Formula	Symmetry	Case	Theory	Remark	Result
Hf₄CN₃	P4/mmm	neutral vacant nitrogen site (site 1 of 2), supercell size: 32 atoms	r2SCAN+rVV10	-	electronic DOS in a window of about ±0.4 eV centered on the Fermi energy 0.291 states/eV per atom
Cu₄CdSn₃Bi₄	P4̄3m	-	MS-PBEl	-	ΔEf 0.06 eV/atom
Cs2GeCl5Br	I4mm	-	r2SCAN meta-GGA	-	ΔEf -1.62 eV/atom
Zr₂Ag₃PdSn₂	Pn3̄m	-	HSE06 hybrid DFT	-	electronic DOS in a window of about ±0.4 eV centered on the Fermi energy 0.362 states/eV per atom
MgZr₂Pt₂	P4/mbm	neutral interstitial hydrogen, 30-atom supercell, elemental reference states	r2SCAN+SOC	doubtful: it includes the strain energy of another functional's geometry	formation enthalpy -0.44 eV
C15 NbCr₂	-	antimony dopant on a chromium site, 1/16 substitution	rMS-RPBEl	-	ΔE_sub -0.32 eV
ScAl₂	P6₃/mmc	(101̄0)-oriented surface, 4.6 Å thick film	optB88-vdW	-	work function Φ 3.72 eV
stannite Cu₂HgSiTe₄	-	silver dopant on a mercury site, 1/5 substitution	DFT-LDA	doubtful: it includes the strain energy of another functional's geometry	ΔE_sub 0.40 eV
BaSr₃Mg₄Ag₄	Amm2	-	PET-OMat-S (machine-learned potential)	-	ΔEf -0.24 eV/atom
Cd₄S₃Se	Pmn2₁	-	MACE-MPA-0 (machine-learned potential)	-	ΔEf -0.65 eV/atom
EuCoO3	Pnma	(100) surface, 10.6 Å film	HSE06 hybrid DFT	doubtful	computed energy gap 2.11 eV
Sc₃Ga₂N₅	-	(001) slab, roughly 8 Å in thickness, corresponding to a {110} face of the cubic parent	r2SCAN meta-GGA	-	IP 2.96 eV
V2MoPd	P4/mmm	(110) surface, 4.3 Å film	HSE06 hybrid DFT	-	work function Φ 4.30 eV
Zr₇Te	Fm3̄m	neutral interstitial hydrogen, 32-atom host supercell, Zr-rich regime	r2SCAN+SOC	doubtful: it includes the strain energy of another functional's geometry	formation enthalpy -0.53 eV
Cs2Mo3As3	P-6m2	P substituting for As (site 2 of 2), 1 in 12	SevenNet-0 (machine-learned potential)	-	ΔE_sub -0.27 eV
Ca2PtGe3	P6/mmm	Ba substituting for Ca (next to 8 Ge and 4 Pt), 1 in 8	HSE06 hybrid DFT	-	electronic DOS in a window of about ±0.4 eV centered on the Fermi energy 0.216 states/eV per atom